We ran LDA on Cd incorporated on the Ge sublattice in thortveitite-type In2Ge2O7 (C2/m, no. 12) (1 in 6) and found that its M_tot per cell is 2 Bohr magnetons and its largest local spin magnetic moment μ_spin is 0.369 Bohr magnetons. We ran LDA on a neutral native H interstitial in Na5H4F (R-3m, no. 166) (30-atom cell) (remark: doubtful) and found that its M_tot per cell is 0.250 Bohr magnetons and its largest local spin magnetic moment μ_spin is 0.056 Bohr magnetons. When a neutral vacant N site (next to 4 Hf and 2 V) in VHf3CN3 (Amm2, no. 38) (32-atom cell) is calculated with HSE06, the M_tot per cell is 5.484 Bohr magnetons and the largest local spin magnetic moment μ_spin is 1.588 Bohr magnetons. When Mg substituting for In in InAl3PAs3 (Pmm2) (1 in 4) is calculated with PBEsol (remark: doubtful), the M_tot per cell is 0.231 Bohr magnetons and the largest local spin magnetic moment μ_spin is 0.061 Bohr magnetons. When a neutral vacant Br site (next to 3 Ca) in a sheet of MnCa2Br6 (27-atom cell) is calculated with r2SCAN+rVV10, the M_tot per cell is 14 Bohr magnetons and the largest local spin magnetic moment μ_spin is 4.441 Bohr magnetons. We ran r2SCAN on Cd incorporated on the In sublattice (next to 4 As) in Ga4In3P3As4 (R3m, no. 160) (1 in 9) (remark: doubtful: the moment doesn't fit the electron count, so bands are partly filled on this k-mesh) and found that its M_tot per cell is 0.525 Bohr magnetons and its largest local spin magnetic moment μ_spin is 0.051 Bohr magnetons. We ran r2SCAN+rVV10 on Au incorporated on the Hg sublattice (site 4 of 4) in Zn2Hg4Se3Te3 (Pm, no. 6) (1 in 8) (remark: doubtful: the moment doesn't fit the electron count, so bands are partly filled on this k-mesh) and found that its M_tot per cell is 0.630 Bohr magnetons and its largest local spin magnetic moment μ_spin is 0.099 Bohr magnetons. When H substituting for O (site 1 of 4) in Zn2Si3O8 (C2/m) (1 in 24) is calculated with r2SCAN, the M_tot per cell is 1 Bohr magnetons and the largest local spin magnetic moment μ_spin is 0.074 Bohr magnetons. When Bi incorporated on the Te sublattice (next to 2 Cd and 2 Mg) in ordered Mg0.75Cd0.25Te (P-4m2, no. 115) (1 in 16) is calculated with LDA (remark: doubtful), the M_tot per cell is 0.333 Bohr magnetons and the largest local spin magnetic moment μ_spin is 0.167 Bohr magnetons. When Fe substituting for Si in ZnIn2SiO6 (R-3) (1 in 4) is calculated with PBEsol+SOC, the M_tot per cell is 2 Bohr magnetons, the largest local spin magnetic moment μ_spin is 1.720 Bohr magnetons and the max. abs. orbital moment on a single atom is 0.288 Bohr magnetons. We ran PBEsol+D3(BJ) on a neutral vacant Si site in Mg2K2Si2O7 (P-31m, no. 162) (39-atom cell) and found that its M_tot per cell is 4 Bohr magnetons and its largest local spin magnetic moment μ_spin is 0.957 Bohr magnetons. We ran PBEsol on Al incorporated on the Cr sublattice in CrCoMgS4 (Imma, no. 74) (1 in 4) and found that its M_tot per cell is 9 Bohr magnetons and its largest local spin magnetic moment μ_spin is 2.690 Bohr magnetons. We ran r2SCAN on a neutral vacant Zn site (site 1 of 4) in ordered ZnS0.75Te0.25 (R3m, no. 160) (32-atom cell) (remark: doubtful) and found that its M_tot per cell is 0.222 Bohr magnetons and its largest local spin magnetic moment μ_spin is 0.049 Bohr magnetons. When Sn incorporated on the P sublattice in ordered AlP0.8Sb0.2 (I-4, no. 82) (1 in 16) is calculated with r2SCAN+D3(BJ), the M_tot per cell is 1 Bohr magnetons and the largest local spin magnetic moment μ_spin is 0.154 Bohr magnetons. When Br incorporated on the S sublattice (3-fold site) in Cr2Ag2SiS6 (C2/m, no. 12) (1 in 18) is calculated with SCAN+rVV10 (remark: not the ground state), the M_tot per cell is 17 Bohr magnetons and the largest local spin magnetic moment μ_spin is 2.845 Bohr magnetons. When Sn incorporated on the Nb sublattice in NbKO3 (Amm2, no. 38) (1 in 8) is calculated with MS0 (remark: doubtful: the moment doesn't fit the electron count, so bands are partly filled on this k-mesh), the M_tot per cell is 0.556 Bohr magnetons and the largest local spin magnetic moment μ_spin is 0.040 Bohr magnetons.